When tetragonal La-Ni-Rh-Ga compound La2Ni3RhGa4 [No. 115] is calculated with r2SCAN, the single-crystal elastic constant C11 is 164 GPa, the single-crystal elastic constant C12 is 75.2 GPa, the single-crystal elastic constant C13 is 96.9 GPa, the single-crystal elastic constant C33 is 142 GPa, the single-crystal elastic constant C44 is 45.6 GPa and the single-crystal elastic constant C66 is 23.6 GPa.
When SrCu2Se2 [Pnma] is calculated with r2SCAN, the minimum copper–selenium bond distance d_min is 2.44 Å and the minimum strontium–selenium bond distance d_min is 3.06 Å.
When CsMnPO3F3 [C2221] is calculated with HSE06, the highest Mn on-site moment magnitude within atom-centered spheres is 3.24 Bohr magnetons.
We ran r2SCAN+rVV10 on cubic rubidium copper indium chloride Rb2CuInCl6 [No. 225] and found that its valence-band separation Ev1 − Ev2 is 0.00 eV.
When tetragonal NbTe4 (niobium tetratelluride) [No. 124] is calculated with r2SCAN+rVV10, the shear modulus μ is 24.9 GPa, the Young's modulus is 62.6 GPa, the Poisson ratio is 0.25, the volumetric mass density is 6.81 g/cc, the modulus of hydrostatic compression is 42.5 GPa and the universal anisotropy index (5G_V/GR + KV/KR − 6) is 1.0.
We ran r2SCAN+rVV10 on CsLi2Cd2Cl7 [I4/mmm] and found that its electron effective mass is 0.51 mₑ.
We ran r2SCAN on cubic Ba2LuCmO6 [No. 225] and found that its plasma frequency is 2.44 eV, its r.m.s. Fermi speed is 3.42 ×10⁵ m/s, its resistivity–mean free path product (ρλ) is 29.7 ×10⁻¹⁶ Ω m² and its spin polarization of the current is 100 %.
When rhombohedral Y-Pd-Ag compound Y3Pd8Ag [No. 160] is calculated with r2SCAN, the V/N is 18.2 Å3/atom.